DFT results

r2SCAN predicts that a Sb_{Sn} center (site 2 of 4) in Si₆CSn₄Ge (space group P1, #1) (1/12 substitution) has a lattice constant a of 5.629 Å, a lattice constant b of 6.875 Å, a lattice constant c of 8.055 Å, a mean distance from the doped site to its 4 nearest neighbours of 2.673 Å and a change in volume per atom of 0.163 %.

r2SCAN predicts that Si substituting for Ge (9-fold site) in Y5Ge6 (space group Cmmm) (1 in 18) has a lattice constant a of 3.964 Å, a lattice constant b of 28.98 Å, a lattice constant c of 4.263 Å, a mean distance from the doped site to its 9 nearest neighbours of 2.939 Å and a change in volume per atom of -0.303 %.

r2SCAN+rVV10 gives a Pb_{In} center in HgInCl (space group I4/mmm, #139) (1/10 substitution) a lattice constant a of 4.327 Å, a lattice constant c of 17.63 Å, a mean distance from the doped site to its 9 nearest neighbours of 3.161 Å and a change in volume per atom of 0.039 %.

r2SCAN gives AgGa₂Al₅ (space group C2/m, #12) a lattice constant a of 7.949 Å, a lattice constant b of 8.160 Å and a lattice constant c of 5.636 Å.

HSE06 predicts that an As_{S} center in SrLa₂S₂F₄ (space group I4/mmm, #139) (1/8 substitution) has a lattice constant a of 4.065 Å, a lattice constant c of 19.91 Å, a mean distance from the doped site to its 9 nearest neighbours of 3.100 Å and a change in volume per atom of 1.139 %.

r2SCAN gives Sc4CN (space group C2/m) a lattice constant a of 10.98 Å, a lattice constant b of 3.276 Å, a lattice constant c of 5.664 Å, a density of 3.405 g/cm³, a mean distance to the nearest neighbour of 2.248 Å and a β of the conventional cell of 99.91 °.

r2SCAN gives Al2B5N7 (space group R3m) a lattice constant a of 2.721 Å and a lattice constant c of 46.86 Å.

r2SCAN gives an Y_{Pb} center in rock salt lead(II) selenide (1/16 substitution) a lattice constant a of 6.165 Å, a mean distance from the doped site to its 6 nearest neighbours of 2.928 Å and a change in volume per atom of -0.596 %.

r2SCAN predicts that Pb₂Sn₈Se₅Te₅ (space group P1, #1) has a lattice constant a of 4.383 Å, a lattice constant b of 9.066 Å and a lattice constant c of 15.85 Å.

r2SCAN gives a Ni_{Al} center (13-fold site) in Ru₅Al₆ (space group C2/m, #12) (1/18 substitution) a lattice constant a of 7.287 Å, a lattice constant b of 12.47 Å, a lattice constant c of 4.184 Å, a mean distance from the doped site to its 13 nearest neighbours of 2.733 Å and a change in volume per atom of -0.704 %.

r2SCAN predicts that a C_{Se} center in pyrite-type palladium diselenide (1/16 substitution) has a lattice constant a of 6.164 Å, a mean distance from the doped site to its 4 nearest neighbours of 2.108 Å and a change in volume per atom of -3.475 %.

r2SCAN gives Cd substituting for In in In2AsBi (space group I-42d) (1 in 16) a lattice constant a of 6.477 Å, a lattice constant c of 12.65 Å, a mean distance from the doped site to its 4 nearest neighbours of 2.778 Å and a change in volume per atom of -0.239 %.

r2SCAN predicts that Zr₂SnSiTe₂ (space group P-4m2, #115) has a lattice constant a of 3.938 Å and a lattice constant c of 8.836 Å.

r2SCAN gives Ru2As3P (space group Pm) a lattice constant a of 5.360 Å, a lattice constant b of 2.973 Å and a lattice constant c of 6.131 Å.

r2SCAN gives a Cd_{Al} center in L21 NbRu₂Al (1/8 substitution) a lattice constant a of 6.175 Å, a mean distance from the doped site to its 8 nearest neighbours of 2.739 Å and a change in volume per atom of 1.041 %.

r2SCAN gives Sc₂InSe (space group P6₃/mmc, #194) a lattice constant a of 3.687 Å and a lattice constant c of 15.30 Å.